Calculated properties

Calculations on Mn3Co4Zn (R-3m) with MACE-MPA-0 (machine-learned potential) (remark: without LO-TO splitting) yield an ω_max(Γ) of 251 cm⁻¹.

Calculations on CdHgBe₄S₆ (P3m1, no. 156) with DFT-r2SCAN yield a volume of 17.7 Å³ per atom.